First-principles data

HSE06 on r2SCAN geometries predicts that Si-site Nb at the C core of the vacancy-type Frank partial dislocation in silicon carbide (P63mc) (4H polytype, b = 1/4[0001], u = ⟨11-20⟩, stacking-fault plane (0001), lowest-energy core model found, linear defect density 1 per 12.3 Å) (remark: the same calculation in r2SCAN missed its lab check in Si) has a binding energy to the dislocation (positive = attractive) for a mid-gap Fermi level, charge state 0 at the core and +1 in the bulk of 2.09 eV, a binding energy to the dislocation in charge state +1 (positive = attractive) of 2.08 eV and a binding energy to the dislocation in charge state 0 (positive = attractive) of 2.61 eV. dielectric-dependent r2SCAN hybrid on r2SCAN geometries gives Ca_i at the core of the undissociated screw dislocation in silicon (Fd-3m) (Burgers vector 1/2⟨110⟩, line along ⟨110⟩, core structure: glide set, reconstructed with a double period, one defect per 15.4 Å of line) (remark: the same calculation in r2SCAN missed its lab check) a binding energy to the dislocation (positive = attractive) for a mid-gap Fermi level, charge state +1 at the core and +2 in the bulk of 2.27 eV.